Computed values

## Pt in Fm3̄m, no. 225, in shear on (111) along [11-2], other stresses relaxed
r2SCAN results
remark: a lower, probably false magnetic state was set aside; run without spin, though a magnetic state lies lower at the highest stress
bond length d of the most stretched Pt–Pt pair at a shear strain of 5.2%: 2.871 Å
bond length d of the most stretched Pt–Pt pair at a shear strain of 7%: 2.903 Å
bond length d of the most stretched Pt–Pt pair at a shear strain of 10.5%: 2.964 Å